tin-doped InAlP2 (P-4m2) with [Sn_In] = 1.4×10²¹ cm⁻³ (12.5% of that sublattice) (periodically doped ordered alloy, neutral impurities, r2SCAN cell parameters from before doping, excluding SOC) was studied in TASK on r2SCAN geometries (remark: not checked against measurements; its carriers are neither clearly free nor bound), where its shift of the valence band edge on doping (aligned at the host's cores) equals -0.055 eV, its spectral weight kept by the valence band edge equals 99 %, its share of the valence band edge on Sn equals 1.2 %, its spin splitting of the valence band edge (minority minus majority) equals 0.025 eV, its shift of the conduction band edge on doping (aligned at the host's cores) equals -0.123 eV and its spectral weight kept by the conduction band edge equals 98 %.
Within r²SCAN, palladium at the Σ7 (21-30)[0001] symmetric tilt grain boundary in hcp ruthenium (solute coverage of one atom per 0.61 nm²) (remark: only its sign was checked against measurements; the host has moments that may be an artifact) is found to have a Rice-Wang change in the work of separation per solute atom (negative if embrittling) (solute left where the cleavage finds it) of -0.20 eV and a change in the work of separation per area (solute left where the cleavage finds it) of -0.05 J/m².
Within RPBE//rev-vdW-DF2, CCHCHCHCC(ads) → CCHCHCHC(ads) + C(ads) on TiSi(210) with Si termination, indexed with axes b < c < a is found to have an activation barrier from the adsorbed reactant of 1.23 eV.
H2O2-induced Ge–Si bond oxidation in aqueous medium for a cluster mimicking SiGe beneath a native oxide film (Ge(OSiH3)2(SiH3)-SiH3) (3 extra explicit H2O, [etchant] = 1 M, multistep oxidation pathway) was studied in r2SCAN-D4/SMD//B3LYP-D4 (remark: this method missed its lab check; no saddle was found, so a constrained structure stands in for it; in ωB97M-V/SMD it lies below a neighboring minimum, so is no barrier from that side), where its Gibbs energy of the second transition state relative to the separated reactants (Ge-Si breaks, 25 °C) equals 65.9 kJ/mol.
Within TASK, nitrogen vacancy (V_N) close to the interface between amorphous Al2O3 and amorphous Si3N4 (site in the amorphous Si3N4 film, 1.8 Å off interface 2, CN = 3 (Si)) (remark: one site in one model; shallow levels aren't counted) is found to have a stable charge with the Fermi level at the VBM of amorphous Si3N4 of 3 e and a stable charge with the Fermi level at the CBM of amorphous Si3N4 of -1 e.
interstitial H near the interface of amorphous Al2O3 on SnO(001) (0.0 Å into the SnO from interface 1, bonded to 1 O at charge +1, bonded to 1 Sn at charge -1) was studied in HSE06+D3(BJ) (remark: one site in one model; includes a wider rearrangement of the stack; the H stays a proton, with its electrons on the stack's own atoms; this method missed its lab check), where its effective correlation energy U (charge 0) equals -0.50 eV.
The ligand transfer F* + SOCl2 → Cl* + SOFCl, which hands Cl to a top La atom (originally bonded to 9 F) on LaF3(0001) facet (A = 1.33 nm² per surface cell) was studied in HSE06-D3(BJ)//r2SCAN+rVV10 (remark: not checked against measurements), where its adsorption energy before reaction (negative if bound) equals -0.78 eV, its reaction energy (from the separated reactants to the separated products) equals -0.32 eV, its reaction energy (from the separated reactants to the adsorbed products, before desorption) equals -0.85 eV and its desorption energy of the gaseous product equals 0.53 eV.
Within r²SCAN, an O atom (bonded to 1 In and 2 Ga; to 1 In and 3 Ga without the defect; 2.21 Å from the defect) at an O vacancy (charge +2; the missing O was bonded to 1 In and 2 Ga; nearest metals Ga at 2.1 Å, Ga at 2.2 Å, In at 2.9 Å, In at 3.3 Å and Ga at 3.4 Å) in amorphous ternary oxide containing indium and gallium in a mole ratio of 1 to 2 (remark: not checked against measurements; a learned potential made the glass; without the cell's charged background, about 0.2 eV higher per unit of positive charge; with the core hole its sign may differ) is found to have an initial-state O 1s binding-energy shift (relative to its element's mean in the defect-free film) of 0.73 eV and an initial-state O 1s binding-energy shift (relative to the same atom without the defect) of 0.81 eV.
An ordered monolayer of the thiol C10H5F17S (R-SH → RS* + ½ H2, R = 1H,1H,2H,2H-perfluorodecyl) on bare tetragonal W2N(001), of the β-Mo2N type (2.73 molecules per nm², 1 per cell) was studied in optB88-vdW on rev-vdW-DF2 geometries (remark: not checked against measurements; the uncoated surface has a lower, rebuilt form), where its reaction energy per molecule (from the uncoated surface and the gas, negative if favourable) equals -3.30 eV.
Within r²SCAN, an O atom (bonded to 3 In; to 4 In without the defect; 3.12 Å from the defect) at an O vacancy with one H 3.2 Å away (charge -1; as H on metal; the missing O was bonded to 4 In; the metals nearest to the vacant site are In at 1.8 Å, In at 1.8 Å, In at 2.4 Å, In at 3.8 Å and In at 3.8 Å) in amorphous In-Ga oxide (In:Ga = 3:1) (remark: not checked against measurements; a learned potential made the glass; metals trap two of the electrons, and in HSE06 such forms are almost never as stable as charge +1; without the cell's charged background, about 0.2 eV higher per unit of positive charge; with the core hole its sign may differ) is found to have an initial-state O 1s binding-energy shift (relative to its element's mean in the defect-free film) of -0.69 eV and an initial-state O 1s binding-energy shift (relative to the same atom without the defect) of -0.69 eV.
Within rev-vdW-DF2//r2SCAN+rVV10, initially bare rutile GeO2(110), after replacing 2.8 O per nm² by 2 F each (1.07 nm² cell) (remark: sensitive to the slab's thickness) is found to have a shift of the vacuum level from the unmodified surface (against the potential deep in the slab) of 0.71 eV.
Within LAK on r2SCAN geometries, an O atom (bonded to 1 In and 2 Ga; 3.98 Å from the defect) at interstitial H (charge -1; as H on metal; nearest metals Ga at 1.8 Å, In at 1.9 Å, Ga at 2.2 Å, Ga at 3.2 Å and Ga at 3.3 Å) in amorphous In-Ga-Zn oxide (In:Ga:Zn = 1:4:1) (remark: such values missed their lab check; a learned potential made the glass; usually not the lowest form at this charge; includes a lasting rearrangement of the glass) is found to have a quadrupole coupling C_Q of ¹⁷O of 5.00 MHz.
Within PBEsol on HSE06 geometries, Li on Ga's site in β-Ga2O3 (C2/m) (charge 0, spin 1, on the Ga site with 4 O at a mean 1.84 Å, about C1 symmetry, nucleus: Ga with 6 O at 1.93 to 2.06 Å, 2.02 Å from the atom with the most spin, mean of 2 alike) (remark: the isotropic part lacks core polarization) is found to have an isotropic ⁶⁹Ga hyperfine coupling a of -35.1 MHz and an axial ⁶⁹Ga hyperfine coupling b (A∥ = a + 2b) of -0.35 MHz.
the aqueous conversion of [Y(H2PO4)2(H2O)6]⁺ (square antiprismatic, singlet, ligand bound by 2 phosphoryl O, protonated at phosphoryl O ×4) to [Y(H2PO4)2(H2O)5]⁺ (dodecahedral, singlet, ligand bound by 2 phosphoryl O and 1 phosphoryl OH, protonated at coordinated phosphoryl O and phosphoryl O ×3) (balanced by liquid water; ligand, in any protonation state: phosphate) was studied in r2SCAN-D4/SMD//B3LYP-D4 with no outer waters (remark: not checked against measurements), where its standard Gibbs energy change at 25 °C equals 17.1 kJ/mol.
Titanium on the lanthanum site (Ti_La) in hexagonal La2O3 (P-3m1, trigonal) (charge +2, spin 1/2, about Cs symmetry, nucleus: Ti with 4 O at 1.82 to 1.84 Å, part of the defect, 3.32 Å from the atom with the most spin) was studied in DD-PBE0 on HSE06 geometries (remark: not checked against measurements), where its quadrupole coupling eQVzz/h of ⁴⁷Ti equals 54.5 MHz.
Within r2SCAN+rVV10, the reaction O-Ga(NMe2)2* + H → O-Ga(NMe2)* + HNMe2 (ligand's removal by a hydrogen atom; following O-H* + Ga(NMe2)3 → O-Ga(NMe2)2* + HNMe2; the grafted Ga is bonded to one O and one OH of the surface) on alpha-cristobalite SiO2 (101) surface, single silanol coverage 4.9 /nm² (lateral cell area of 1.63 nm²) (remark: not checked against measurements) is found to have an adsorption energy before reaction (negative if bound) of -0.11 eV, a reaction energy (from the separated reactants to the separated products) of -0.80 eV, a reaction energy (from the separated reactants to the adsorbed products, before desorption) of -1.76 eV and a desorption energy of the gaseous product of 0.96 eV.